DFT results

Crystal; Symmetry; System; Functional; Remark; γ_eng at τ_peak [%]
C; Fd-3m, no. 227; fully relaxed (110)[001] shear deformation; DFT-PBEsol; not checked against measurements; 21
Au; Fm-3m; in shear on (001) along [110], other stresses relaxed; RPBE; "not checked against measurements; in r2SCAN an instability sets in before the peak"; 14
Fe; Im-3m; in shear on (110) along [1-10], other stresses relaxed; DFT-r2SCAN; "not checked against measurements; functionals differ widely for this metal"; 24.5
TaLiO3; R3c, no. 161; LiNbO3-type crystal, [-1100] shear loading on (0001), cell otherwise free to relax; DFT-r2SCAN; "not checked against measurements; the functionals may not fail in the same way; in r2SCAN an instability sets in before the peak"; 19.2
GaAs; F-43m, no. 216; fully relaxed (110)[001] shear deformation; DFT-r2SCAN; not checked against measurements; 31.5
AlN; P63mc, no. 186; wurtzite phase, under pure shear stress on the (11-22) plane in the [-1-123] direction; DFT-r2SCAN; not checked against measurements; 24.5
BAs; F-43m, no. 216; fully relaxed (111)[11-2] shear deformation; DFT-r2SCAN; "not checked against measurements; another distortion may set in much earlier"; 42
Pt; Fm-3m, no. 225; fully relaxed (001)[110] shear deformation; RPBE; "not checked against measurements; sensitive to the electronic smearing; in r2SCAN an instability sets in before the peak"; 15.4
Pd; Fm-3m; in shear on (111) along [1-10], other stresses relaxed; RPBE; not checked against measurements; 17.5
ZnO; P63mc; wurtzite structure, in shear on (10-11) along [-12-10], other stresses relaxed; DFT-PBEsol; not checked against measurements; 26.9
Si; Fd-3m; in shear on (001) along [100], other stresses relaxed; DFT-PBEsol; "not checked against measurements; in r2SCAN an instability sets in before the peak"; 22.3
AlRu; Pm-3m, no. 221; fully relaxed (112)[-1-11] shear deformation; DFT-r2SCAN; "not checked against measurements; in r2SCAN an instability sets in before the peak"; 24.5